DFT results

With DFT-PBEsol, we obtain for ordered Sc0.6In0.4N (R-3m) (+3% biaxial strain in the (0001) plane, other dimensions held) a harmonic mean of the directional hole effective masses of 0.574 m₀, an E(ε) − E(0) of 30.57 meV/atom and an average in-plane normal stress (+ tensile, − compressive) of 13.26 GPa.